Calculated properties

## H penetration into Mo(110), the most weakly bound atom of an adsorbed layer of 14.3 H atoms/nm² (8 per cell), with the others left on the surface, from its most stable site on the surface to that up to 2.15 Å deep, no tunneling
rev-vdW-DF2 + harmonic transition-state theory results
remark: not checked against measurements; rough, as the saddle is mainly a motion of other atoms; the saddle leads to a state with another adatom moved
common logarithm of the first-order rate constant (s⁻¹) at 200 °C: 0.6
common logarithm of the first-order rate constant (s⁻¹) at 300 °C: 2.8
common logarithm of the first-order rate constant (s⁻¹) at 400 °C: 4.4